Calculated properties

Crystal & Space group & Case & Method & Remark & Result \\
\hline
orthorhombic PdLi$_2$Sr & Cmcm, #63 & - & PBEsol & - & average DOS within approximately ±0.2 eV of the Fermi level 0.384 states/eV per atom; polycrystalline shear modulus in the Voigt-Reuss-Hill approximation 13.89 GPa; Hill-averaged Young's modulus 35.82 GPa; isotropic Poisson ratio (VRH) 0.289; isotropic aggregate V$_P$ 3.514 km s⁻¹; polycrystalline transverse sound velocity 1.914 km s⁻¹ \\
rhombohedral In$_5$N$_4$P & R3m, #160 & - & r2SCAN & - & average DOS within approximately ±0.2 eV of the Fermi level 0.065 states/eV per atom \\
tetragonal Sn$_4$PdPt & P4/mmm, #123 & - & PBEsol & - & average DOS within approximately ±0.2 eV of the Fermi level 0.359 states/eV per atom \\
trigonal SnAgSb & P3m1, #156 & - & PBEsol+SOC & - & average DOS within approximately ±0.2 eV of the Fermi level 0.440 states/eV per atom; mean Fermi speed 8.513 10⁵ m/s \\
tetragonal Zn$_2$Ni$_4$HfGe & P4/mmm, #123 & - & r2SCAN & - & average DOS within approximately ±0.2 eV of the Fermi level 0.522 states/eV per atom; polycrystalline shear modulus in the Voigt-Reuss-Hill approximation 54.47 GPa; Hill-averaged Young's modulus 147.6 GPa; elastic constant C$_{11}$ 272.4 GPa; elastic constant C$_{12}$ 81.04 GPa; elastic constant C$_{13}$ 156.1 GPa \\
orthorhombic Bi$_2$SnBa$_2$ & Ibam, #72 & - & r2SCAN & - & average DOS within approximately ±0.2 eV of the Fermi level 0.333 states/eV per atom \\
orthorhombic Ga$_2$Ba$_3$Ge$_2$ & Immm, #71 & on the lattice of Ba3Al2Ge2 & HSE06 & - & average DOS within approximately ±0.2 eV of the Fermi level 0.282 states/eV per atom; polycrystalline shear modulus in the Voigt-Reuss-Hill approximation 23.83 GPa; Hill-averaged Young's modulus 57.29 GPa; isotropic Poisson ratio (VRH) 0.202; isotropic aggregate V$_P$ 3.520 km s⁻¹; polycrystalline transverse sound velocity 2.150 km s⁻¹ \\
BaAl2SnO6 & P4/mmm & - & PBEsol & - & average DOS within approximately ±0.2 eV of the Fermi level 0.224 states/eV per atom \\
hexagonal AlGaPt$_2$Zr$_2$ & P$\bar{6}$m2, #187 & +6.75% shear strain between [1-100] and [0001] & SG4 & - & average DOS within approximately ±0.2 eV of the Fermi level 0.548 states/eV per atom; energy difference ΔE with respect to the unstrained lattice 10.27 meV/atom; shearing stress 3.077 GPa \\
monoclinic SnHf$_3$C$_4$ & Pm, #6 & on the lattice of Ge3SnC4 & r2SCAN & - & average DOS within approximately ±0.2 eV of the Fermi level 0.479 states/eV per atom \\
orthorhombic SnSr$_2$As$_2$ & Immm, #71 & - & BLYP & - & average DOS within approximately ±0.2 eV of the Fermi level 0.346 states/eV per atom \\
tetragonal Al$_3$Au$_4$La & P4/mmm, #123 & on the lattice of LaAu4Ga3 & HISS & doubtful & average DOS within approximately ±0.2 eV of the Fermi level 0.443 states/eV per atom \\